First-principles data

C12H12N2O3 (P-1) / r²SCAN+rVV10 / volume per atom: 8.9 A^3/atom
rhombohedral CaNi₂Sb (R3̄m) / r²SCAN / reflectivity (450 nm): 45 % / reflectivity (550 nm): 40 % / reflectivity (633 nm): 42 % / reflectivity (650 nm): 43 %